Computed values

## SrCdAl2Sb (P3m1, no. 156)
DFT-PBEsol results
a-axis length: 4.343 Å
c: 8.242 Å
D_calc: 4.635 g/cm^3
⟨dNN⟩: 2.812 Å
mean Cd–neighbor distance (4 nearest neighbors): 2.669 Å

## HfZr7N8 (C2/m, no. 12)
DFT-PBE results
V/N: 12 Å³ per atom